Simulation summary

formula; space group; method; result
MnFe2O4; Pm, no. 6; the RPA on the spins' coupling (on r2SCAN+U's orbitals); E_AFM − E_FM (RPA) -181 meV per magnetic atom
Zn3InN3; P2, no. 3; r2SCAN; average volume per atom 13 Å3/atom